{"formula": "Mg1 O2 Sn1", "case": "ultrathin sheet, -1% equibiaxial in-plane strain", "xc": "DFT-r2SCAN", "EA [eV]": 2.90}
{"formula": "indium(II) telluride (InTe)", "case": "ultrathin sheet, +0.5% equibiaxial in-plane strain", "xc": "DFT-PBE", "EA [eV]": 4.12}
{"formula": "Al1 Ga1 Te2", "case": "ultrathin sheet, -0.8% equibiaxial in-plane strain", "xc": "DFT-r2SCAN", "remark": "doubtful", "EA [eV]": 3.53}
{"formula": "S1 Se1 Sn1", "case": "ultrathin sheet", "xc": "HSE03", "remark": "doubtful", "EA [eV]": 4.94}
{"formula": "As3 Ge2 P3 Si4", "case": "ultrathin sheet", "xc": "DFT (LDA)", "remark": "doubtful", "EA [eV]": 3.84}
{"formula": "Ge1 S1 Se3 Sn1", "case": "ultrathin sheet", "xc": "PW91", "remark": "doubtful", "EA [eV]": 5.75}
{"formula": "indium monoiodide (InI)", "case": "ultrathin sheet", "xc": "DFT (LDA)", "EA [eV]": 3.13}
{"formula": "Bi1 Sb3 Se6", "case": "ultrathin sheet, +2.25% equibiaxial in-plane strain", "xc": "WC", "EA [eV]": 5.46}
{"formula": "Mg3 O4 Sn1", "case": "ultrathin sheet", "xc": "DFT-PBE", "remark": "doubtful", "EA [eV]": 2.96}
{"formula": "potassium iodide (KI)", "case": "ultrathin sheet", "xc": "DFT (LDA)", "EA [eV]": 1.28}
{"formula": "Mo1 Se1 Te1", "case": "ultrathin sheet", "xc": "LAK", "remark": "doubtful", "EA [eV]": 4.42}
{"formula": "GaS", "case": "sheet, on the lattice of GaSe", "xc": "DFT-PBEsol", "EA [eV]": 4.54}
{"formula": "Bi4 S9 Sb2", "case": "ultrathin sheet", "xc": "DFT-PBE", "EA [eV]": 5.58}
{"formula": "Bi1 Ge1 Sb1 Se4", "case": "ultrathin sheet", "xc": "HSE06@PBE", "EA [eV]": 4.63}
{"formula": "Bi1 Sb1 Sn1 Te4", "case": "ultrathin sheet, uniaxially strained in-plane by +3%, normal to a shortest lattice vector, remaining dimensions unchanged", "xc": "HSE06@PBE", "EA [eV]": 4.46}
{"formula": "ScAsSe2Te", "case": "sheet", "xc": "DFT-PBE", "remark": "doubtful", "EA [eV]": 5.03}